DFT results

DFT-PBEsol gives perovskite SrTiO3 with 4 Pb for Sr in 8 formula units (one quasi-random cell, stress-free, space group P42mc, pseudocubic axes a ≤ b ≤ c) (remark: the same calculation in PBEsol on the r2SCAN+rVV10 structure missed its lab check) a high-frequency dielectric constant along a of 6.76, an ε_∞ along b of 6.76 and an electronic (ion-clamped) permittivity along c of 6.27.
TASK gives a Si dangling bond (backed by two Si and one Ge, a model of the Pb1 centre) with added S near the interface of SiO₂/Si₀.₇₅Ge₀.₂₅(001) strained to Si (1.0 Å deep in Si₀.₇₅Ge₀.₂₅, measured from interface 1) (remark: one site in one model; a lower structure may be missing; the passivant also bonds to other atoms; its rebonding leaves an atom further out short of a bond; its depth differs with its charge; the same calculation in HSE06 missed its lab check) a Fermi level position above the Si₀.₇₅Ge₀.₂₅ VBM where the stable charge state changes between 0 and -1 of 0.65 eV.
r2SCAN with HSE06 band edges gives Pd on Al's site in zinc-blende AlP (F-43m) (remark: less sure for a partly filled d or f shell) a donor level (+/0) above E_v of 0.68 eV, a donor level (+/0) below E_c of 1.60 eV, an acceptor level (0/−) above E_v of 1.22 eV and an acceptor level (0/−) below E_c of 1.06 eV.
r2SCAN+rVV10 predicts that a C atom (bonded to 3 H and N; one of 8 alike) of intact adsorbed Hf(NMe2)4 on TiO₂(001) (anatase, hydroxylated, terminal OH at 4.7 nm⁻²) (adsorbed at an areal density of 0.78/nm²) (remark: the real surface's full reconstruction is left out; at best metastable, as a reacted form is lower) has a minimum C–H bond length of 1.09 Å, a longest C–H bond of 1.10 Å, a d_C-N of 1.45 Å and a vertical position with respect to the top non-H surface atom prior to adsorption of 3.6 Å.
RPBE on r2SCAN geometries gives vacancy-mediated migration of indium in Ni₃Si (Pm3̄m, No. 221) (from In_Ni plus V_Ni, ground-state pair has In moved to the Si sublattice, rich-limit chemical potentials from the elements or vanishing vacancy formation energy, competing compounds neglected) (remark: the same calculation in r2SCAN missed its lab check; an upper bound; diffusion in real samples may be far faster) an E_a for diffusion, equilibrium c_v, Ni-rich of 2.03 eV and an E_a for diffusion, equilibrium c_v, Si-rich of 1.46 eV.
DFT-HSE06 predicts that hydrogen at an interstitial site adjacent to a substitutional lanthanum impurity at the hafnium site (Hᵢ–La_Hf) in ferroelectric orthorhombic HfO₂ (charge -1, spin 1/2, about C1 symmetry, nucleus: Hf with 7 O at 2.02 to 2.26 Å, 4.28 Å from the atom with the most spin) (remark: this charge is never the stable one; the electron may be partly the host's own; the isotropic part lacks core polarization) has a smallest-magnitude principal value of the ¹⁷⁷Hf hyperfine tensor of 17.3 MHz, an intermediate-magnitude principal value of the ¹⁷⁷Hf hyperfine tensor of 17.6 MHz and a largest-magnitude principal value of the ¹⁷⁷Hf hyperfine tensor of 20.9 MHz.
r2SCAN+rVV10 predicts that the reaction H* + H* → H2(g) (recombinative desorption) at two bonded surface atoms (Ga-H and N-H) on otherwise clean GaN(101̄0) with one Si atom in the nearest like top site that isn't bonded to the site (1.32 nm² surface cell) (remark: this method missed its lab check on barriers) has a forward activation energy of 2.47 eV and a ΔE‡_rev (adsorbed products) of 0.71 eV.
r2SCAN+rVV10 gives one N₂ molecule on suspended monolayer h-BN containing a four-atom pore of one N and its three neighbours, edged by 6 atoms each terminated with one H (at the physisorption minimum) a shortest N···N contact distance, guest molecule to sheet of 3.43 Å, a N-N bond length in the molecule of 1.099 Å, a largest sheet-atom displacement of 1.49 Å and a net spin magnetisation of 0.00 μB.
PBE0-D3(BJ)/SMD//B3LYP-D4 gives the H₃PO₄-assisted aqueous reaction of H2O with the ring cluster SiF₂NH(SiH₂NH)₂ (a model of silicon nitride) that breaks the Si–N bond of SiF₂-NH (associative alternative to the lowest reaction path identified, at 1 M etchant with 3 more explicit waters) (remark: this method missed its lab check; the vibrations don't confirm a saddle; ωB97M-V's Si-N barriers are far below those from measured etch rates) an overall free-energy barrier ΔG‡ (25 °C, largest climb from the reactants or any earlier minimum) of 72.8 kJ mol⁻¹.
r2SCAN with a full core hole gives an O atom (neighbours Ga at 1.85 Å (which has 4 O), Zn at 2.02 Å (4 O), Ga at 2.15 Å (6 O), In at 2.17 Å (5 O); 3.77 Å from the defect) at an O vacancy (charge +2; the missing O was bonded to 1 In, 2 Ga and 1 Zn; nearest metals In at 2.0 Å, Ga at 2.0 Å, Zn at 2.2 Å, Ga at 2.4 Å and Ga at 3.4 Å) in amorphous In-Ga-Zn oxide (In:Ga:Zn = 2:3:1) (1 eV broadening, energy scale calibrated to ZnO's measured peak) (remark: such values missed their lab check; a learned potential made the glass; includes a lasting rearrangement of the glass) an onset energy of the oxygen K-edge NEXAFS spectrum at the 0.25 Mb level of 532.64 eV, a normalized first moment of the O K-edge XAS spectrum over 528–548 eV of 538.59 eV and an energy of the sole O K-edge XANES peak of 534.6 eV.
DD-r2SCAN predicts that the gallium vacancy adjacent to a substitutional iron impurity at the gallium site (V_Ga–Fe_Ga) in GaN (net spin moment: 3 μB for charge +1, 2 μB for charge 0) (remark: the spin is unsure; may be a broken-symmetry spin state; the carrier changes its orbital on the way; such barriers missed their lab check, and real ones can be far lower) has a height of the crossing point above the initial-state minimum in the configuration coordinate diagram, hole capture at q = 0 of 0.09 eV and a Marcus barrier for hole capture in charge state 0 of 0.15 eV.
DFT-HSE06 predicts that a substitutional cobalt dopant (Co_Ge) in Ge (at the measured lattice, charge -1, spin 1, about C3v symmetry, nucleus: Ge with 4 Ge at 2.45 to 2.46 Å, 6.14 Å from the atom with the most spin, mean of 3 alike) (remark: sensitive to the k-mesh; the isotropic part lacks core polarization) has a germanium-73 hyperfine tensor eigenvalue closest to zero of -2.47 MHz, a ⁷³Ge principal hyperfine coupling constant of intermediate magnitude of -2.97 MHz and a principal component of A(⁷³Ge) with the largest absolute value of -3.16 MHz.
DFT-r2SCAN gives B on Ga's site next to Zn on Ga's site in zinc-blende GaAs (F-43m) (charge -1, Cs symmetry, local vibrational mode: the highest of 3) a Δω_harm (¹¹B→¹⁰B at defect B) of 23.2 cm-1.
DFT-r2SCAN gives substitutional Ga on the Si site near the interface of Si₃N₄ on the polar faces of Al₀.₂₅Ga₀.₇₅N (4.0 Å into the amorphous Si3N4 from interface 1, the metal face, (0001), of Al0.25Ga0.75N against Si3N4, at a site bonded to 4 N, Fermi level at the VBM of Al0.25Ga0.75N, against α-Ga and Si) (remark: one site in one model; not checked against measurements) a defect formation energy E_f for q = -1 of 4.53 eV.
HSE06 on r2SCAN geometries predicts that a Ga atom (bonded to 4 O; 3.55 Å from the defect) at an O vacancy holding one H (charge -1; as H on metal; the missing O was bonded to 2 In, 1 Ga and 1 Zn; nearest metals Zn at 2.0 Å, In at 2.2 Å, In at 2.3 Å, Ga at 2.5 Å and Ga at 3.3 Å) in a-InGaZnO (In:Ga:Zn = 4:1:1) (remark: such values missed their lab check; a learned potential made the glass; it may ionize in a larger cell; metals trap two of the electrons, and in HSE06 such forms are almost never as stable as charge +1) has a C_Q(⁷¹Ga) of 12.0 MHz.
rev-vdW-DF2 predicts that an ordered monolayer of the carboxylic acid C9H18O2 (R-COOH → RCOO* + ½ H2, R = octyl) on unmodified TiC (100) surface (molecules packed at 3.57 per nm², 1 to a cell) (remark: this kind of calculation missed its lab check; such changes were mostly too negative) has a work function difference (coated minus uncoated) of -0.40 eV.
r2SCAN+rVV10 predicts that an SnS-type monolayer of PbSnSSe (Sn and S above, Pb and Se below) (second-lowest form kept from a search in a 2×2 cell, on the polar form's lattice, space group Cmm2) (remark: not checked against measurements; only roughly relaxed, and may have returned to the polar or another known form) has an energy relative to the polar phase of 3.00 meV per 4-atom cell, a magnitude of the vacuum-level difference across it of 0.72 V and a thickness between the outermost atomic planes of 2.86 Å.
r2SCAN-D4//ωB97X-D3(BJ) gives the gas-phase abstraction Co(tmeda)Cl2 + O → Co(CH3N(CH2)CH2CH2N(CH3)CH3)Cl2 + OH (tmeda: tetramethylethylenediamine) (remark: the same calculation in ωB97M-V missed its lab check on activation energies; the saddle lies below the separated products; a far lower saddle may exist) a 298 K activation enthalpy along the spin-quartet route from the free reactants of -179.5 kJ mol⁻¹.
PBEsol + Kubo-Greenwood predicts that randomly placed Ag atoms on Al sites in Al₂Cu (I4/mcm, No. 140) (c = 6.2/100 per lattice site, or 9% relative to Al sites only, static ions, directional average) has a residual resistivity ρ_0 of 16.9 μΩ·cm and a specific residual resistivity of the defects ρ_0/c of 2.7 μΩ cm per % of sites.
rev-vdW-DF2 predicts that the band of the bend of OH bonded to Hf and two La (the 3rd highest in wavenumber of 3 such; one mode per cell) at the reacting site before the step O-H* + O-HfCl3* → (O)2HfCl2* + HCl (earlier: HfCl4 binds at O-H and loses Cl as HCl) on hexagonal La₂O₃(0001) hydroxylated to 10.0 OH groups per nm² (cell area 1.2 nm²) (remark: such values missed their lab check in r2SCAN+rVV10; one of several forms of this termination) has a harmonic frequency ω of 752 cm-1.
HSE06+D3(BJ)//r2SCAN+rVV10 predicts that Ir_6 on clean monoclinic WO₃(001) (lowest total energy among the structures sampled, no cluster-surface reaction) (remark: the same calculation in r2SCAN+rVV10 missed its lab check; an atom lies within the surface) has an average adatom–adatom binding energy per atom of the cluster, isolated-adatom reference (positive = attractive) of 1.52 eV.
optB86b-vdW on r2SCAN geometries predicts that vacancy-mediated migration of calcium in CHf (Fm3̄m, No. 225) (at a Hf lattice site with a paired Hf vacancy, rich limits bounded by the pure elements or by spontaneously forming vacancies, no competing compounds included) (remark: the same calculation in r2SCAN missed its lab check; an upper bound; a lower path may be missing; diffusion in real samples may be far faster) has an E_a for diffusion, equilibrium c_v, Hf-rich of 11.89 eV and an E_a for diffusion, equilibrium c_v, C-rich of 10.47 eV.
RPBE//rev-vdW-DF2 predicts that the reaction Mo((CH3)3CNH)((CH3)3CN)N* → Mo((CH3)3CN)2N* + H* on Mo/N-terminated β-Mo2N(001) (remark: the program warned about an electronic state; the barrier may be far too high, as the path may not begin at the reactant's lowest pose) has an activation barrier relative to the adsorbed reactant of 1.42 eV.
DFT-HSE06 gives a substitutional tantalum impurity at the hafnium site (Ta_Hf) in HfO₄Zr (Pc, No. 7) (polar orthorhombic phase, Hf and Zr in alternate (001) planes, charge -2, spin 1/2, about C1 symmetry, nucleus: Hf with 7 O at 2.06 to 2.44 Å, 3.13 Å from the atom with the most spin) (remark: this charge is never the stable one) a spin-up minus spin-down electron count in the atom's Voronoi cell of 0.073 electrons, a s-projected spin magnetization within the atom's PAW sphere of 0.001 electrons, an integrated p spin density inside the atomic PAW sphere of 0.002 electrons and a N_d↑ − N_d↓ in the atom's PAW sphere of 0.045 electrons.
harmonic transition-state theory on r2SCAN+rVV10//rev-vdW-DF2 predicts that the reaction AlH3(N(CH3)3)* → AlH2(N(CH3)3)* + H* on Al-terminated RuAl(100) precovered with 2.5 Me-amd per nm² (1.61 nm² cell, Me-amd: N,N'-dimethylacetamidinate) (remark: the same calculation in rev-vdW-DF2 missed its lab check on clean surfaces' barriers; any barrier to entering the layer is left out; may be too fast, as any rise to the separated fragments isn't counted) has a log10 of the reactive sticking coefficient at 300 °C, neglecting site blocking by the layer of 0.0.
LAK on r2SCAN geometries predicts that an In atom (neighbours O at 2.04, 2.08, 2.09 and 2.16 Å; nearest metal Zn at 3.06 Å; 2.76 Å from the defect) at interstitial H (charge +1; as a hydroxyl; nearest metals In at 2.6 Å, In at 2.6 Å, In at 2.8 Å, Zn at 2.9 Å and Zn at 3.1 Å) in amorphous In-Zn-O with In:Zn = 1:1 (remark: such values missed their lab check, which had only other elements; a learned potential made the glass) has an indium-115 quadrupolar coupling C_Q of -260 MHz and an asymmetry parameter η of the electric field gradient tensor of 0.89.
r2SCAN ΔSCF on HSE06 geometries predicts that an In atom (bonded to 5 O at 2.01 to 2.15 Å; 3.8 Å from the defect's centre; 4.8 Å into the amorphous InGaZnO4 from the interface) at interstitial O (charge 0; 3.2 Å into the amorphous InGaZnO4 from the interface) in a stack of amorphous SiO2 on amorphous InGaZnO4 (remark: atoms' shifts narrowly missed their lab check; one small model of the interface; includes a wider rearrangement of the stack) has an In 3d binding energy shift relative to the average inside the defect-free amorphous InGaZnO₄ of -0.14 eV.
r2SCAN+rVV10//rev-vdW-DF2 gives IrH(PF₃)₄* dissociation into IrH(PF₃)₃* and PF₃* on Ir(111) with 5.6 preadsorbed NH per nm² (surface cell area 1.61 nm²) (remark: the same calculation in rev-vdW-DF2 missed its lab check on clean surfaces' barriers; the layer has a lower arrangement that the search missed; the barrier may be too high, as the path starts above the reactants' lowest state; the layer rearranges into a higher form than its reference, and a lower one may exist; the search may have missed a lower arrangement of the layer; a lower path, on which other bonds change too, may exist; only an estimate, as no saddle converged) an activation barrier relative to the adsorbed reactant of 0.44 eV and an apparent activation barrier, referenced to the gas-phase reactant of -0.59 eV.
DFT-r2SCAN predicts that Ti_Si substitutional defect at the coincidence-site interface of tetragonal-phase WSi₂(110) and N-terminated TiN(111) (one solute per 0.71 nm² of interface, lattice-matched at 4:9 surface cells with a 0.2° twist, mismatch strain of 1.2% and 0.4% taken up by TiN) (remark: not checked against measurements; an idealized interface, with no sites tried inside the TiN; the fracture surfaces are metastable) has a FS segregation energy on the TiN side of the fracture with respect to substitutional solute in bulk WSi₂ (negative favors segregation) of -2.90 eV.
harmonic transition-state theory on RPBE//rev-vdW-DF2 gives the surface reaction SiHF_ads → SiF_ads + H_ads on CoSi₂(110), Co/Si termination a log10(k_f/s⁻¹) at 200 °C of 11.5, a log10(k_f/s⁻¹) at 300 °C of 11.7, a log10(k_f/s⁻¹) at 400 °C of 11.8 and a log10 of the reverse reaction rate per site in s⁻¹ at unit coverages and 300 °C of 7.4.
LAK ΔSCF on r2SCAN geometries predicts that an In atom (with a share of the trapped electrons; neighbours O at 2.17, 2.23, 2.32 and 2.55 Å; nearest metal In at 2.86 Å; 4.03 Å from the defect) at an O vacancy holding one H (charge -1; as H on metal; the missing O was bonded to 3 Ga; nearest metals Ga at 1.9 Å, Ga at 2.1 Å, Ga at 2.4 Å, Ga at 2.7 Å and Ga at 3.4 Å) in amorphous In-Ga-O with In:Ga = 1:2 (remark: not checked against measurements; a learned potential made the glass; it may ionize in a larger cell; metals trap two of the electrons, and in HSE06 such forms are almost never as stable as charge +1; without the cell's charged background, about 0.2 eV higher per unit of positive charge) has an E_B(In 3d) − ⟨E_B(In 3d, defect-free film)⟩ of -0.51 eV.
DFT-HSE06 predicts that an C atom in an interstitial position near the boundary between nitrided SiO₂ and 4H-SiC polar faces (0.6 Å into the amorphous SiO2 from interface 2, the C face, (000-1), of 4H-SiC against nitrided SiO2, bonded to 1 C + 3 Si at charge +2, bonded to 1 C + 2 Si at charge -4) (remark: one site in one model; the defect moves or rebonds away from this site) has a net spin polarization N↑ − N↓ in charge state -1 of 1 μB, a shortest bond length of the C atom, to O, charge state -1 of 1.359 Å, an intrinsic atomic orbital charge, C atom, q = -1 of -0.21 e and a maximum on-site spin moment from Hirshfeld partitioning, on C, charge state -1 of 0.50 μB.